First-principles data

At the HISS level, a Si self-interstitial in β-Si₃N₄ (spin magnetic moments of 1 and 0 μB in charge states -1 and -2, respectively) (remark: such values missed their lab check) shows an emission linewidth at 0 K for hole capture by the -2 charge state of 0.57 eV.

At the DD-r2SCAN level, Co on Hf's site in monoclinic HfO2 in P21/c (net spin 3 μB at charge +2 and 2 μB at charge +1, in a metastable form at charge +1) (remark: the same atoms are lower as another defect; the spin is unsure; such values missed their lab check) shows an emission bandwidth at 0 K for electron capture by a center of charge +2 of 0.47 eV.

According to DFT-HSE06, W in an interstitial position in 4H-SiC (spin magnetic moments of 1 and 0 μB in charge states +1 and 0, respectively) (remark: such values missed their lab check) has an emission bandwidth at 0 K for electron capture by a center of charge +1 of 0.34 eV and an emission linewidth at 0 K for hole capture by the 0 charge state of 0.37 eV.

According to HISS, interstitial F in monoclinic ZrO2 in P21/c (net spin 2 μB at charge +1 and 1 μB at charge 0, in a metastable form at charge +1) (remark: the same atoms are lower as another defect; such values missed their lab check) has an emission bandwidth at 0 K for electron capture by a center of charge +1 of 0.60 eV.

At the DD-r2SCAN level, Ta on Si's site in diamond cubic Si in Fd-3m (net spin 1 μB at charge 0 and 2 μB at charge -1) (remark: such values missed their lab check) shows an emission bandwidth at 0 K for electron capture by a center of charge 0 of 0.07 eV and an emission linewidth at 0 K for hole capture by the -1 charge state of 0.07 eV.

According to HISS, P on Si's site next to a vacancy of O in α-quartz SiO2 in P3221 (net spin 0 μB at charge +1 and 1 μB at charge 0, in a metastable form at charge 0) (remark: such values missed their lab check) has an emission linewidth at 0 K for hole capture by the 0 charge state of 0.65 eV.

According to DFT-HSE06, Ru on Ga's site in wurtzite GaN in P63mc (net spin 1 μB at charge +2 and 0 μB at charge +1) (remark: such values missed their lab check) has an emission bandwidth at 0 K for electron capture by a center of charge +2 of 0.41 eV.

At the DFT-HSE06 level, N on O's site in β-Ga2O3 in C2/m (on the O site with 4 Ga neighbours at a mean 2.01 Å, net spin 1 μB at charge 0 and 0 μB at charge -1, in a metastable form at charge 0) (remark: such values missed their lab check) shows an emission bandwidth at 0 K for electron capture by a center of charge 0 of 0.59 eV.